First-principles data

1. bare Ru(0001) surface, reaction Ru(acac)3 → Ru(acac)2* + acac* (Ru(acac)3 = tris(acetylacetonato)ruthenium) at a full inhibitor layer of bis(dimethylamino)dimethylsilane (bound by SiMe2(NMe2)2 → SiC6H17N2* + ½ H2; 1.9 per nm²), less one molecule per cell,, 1.57 nm² cell: r²SCAN+rVV10 (remark: not checked against measurements) ΔE, separated reactants → adsorbed products -1.43 eV
2. clean (100) surface of TiN, H2 adsorbed on a full inhibitor layer of butanoic acid (bound by nPrCOOH → C4H7O2* + ½ H2; 5.6 per nm²), 1.78 nm² cell: r²SCAN+rVV10 minimum adsorbate–surface H–H distance 2.38 Å, net Bader charge of the adsorbed molecule 0.00 e